Calculated properties

Q: What does DFT-r2SCAN give for BaMg2RhIn (P4/mmm)?
A: The unscreened plasma energy of the conduction electrons is 3.27 eV, the minimum Drude plasma frequency over polarization directions is 3.13 eV, the lowest plasmon energy is 10.11 eV, the total solar absorptance of an opaque surface is 57 %, the visible light transmittance of a 10 nm film is 30 % and the width of the hyperbolic region is 0.00 eV.

Task: estimate the r2SCAN+rVV10 result for Y7PdBr12 (R-3).
Answer: formation energy per atom -1.8 eV atom⁻¹

Q: What does DFT-HSE06 give for MnSc3N4 (Cmmm)?
A: The calculated band-gap energy is 0.6 eV.

Task: estimate the r2SCAN+rVV10 result for Li3Y2NpTe6 (C2/m).
Answer: magnetisation μ_0M 0.13 T

Q: What does DFT-r2SCAN give for TiGa6 (P63/mmc)?
A: The mean atomic volume is 17 Å³/atom.

Q: What does DFT-r2SCAN give for LaScPt2Zn (I-4m2)?
A: The mean net atomic charge of La from Bader analysis is 1.61 e, the mean net atomic charge of Sc from Bader analysis is 1.58 e, the mean net atomic charge of Pt from Bader analysis is -1.61 e and the mean net atomic charge of Zn from Bader analysis is 0.04 e.

Q: What does r2SCAN shifted to the HSE06 gap give for cesium hexafluoroiodate(V) (R-3)?
A: The optical absorption edge at 1 μm⁻¹ (direct transitions only) is 5.29 eV, the calculated absorption threshold measured from the band-gap energy is 0.00 eV, the optical absorption edge at 10 μm⁻¹ (direct transitions only) is 5.32 eV, the absorption coefficient at 589 nm from direct transitions is 0.00 per μm and the ideal solar cell efficiency for a 0.5 μm thick absorber with direct absorption only is 0.0 %.

Task: estimate the DFT-r2SCAN result for CaCo2B2 (I4/mmm) (remark: metallic, and in good metals electrons carry most of the heat).
Answer: Pugh ratio (K/G) 1.32, longitudinal sound velocity v_L 6.83 km/s, speed of sound (transverse waves) 4.19 km/s, average sound speed v_avg 4.63 km/s, characteristic Debye temperature Θ 596 K and minimum lattice thermal conductivity 1.6 W m⁻¹ K⁻¹